First-principles data

FeZn2 (Cmcm) | r2SCAN+SOC | magnetocrystalline anisotropy constant: 0.021 MJ/m³ | magnetic anisotropy energy (MAE): 0.0051 meV per magnetic atom